First-principles data

Calculations on GeTi2 (I4/mmm, #139) with LDA (VWN) (remark: doubtful: it includes the strain energy of another functional's geometry) yield an E − E(P-62m) of 15.80 meV/atom.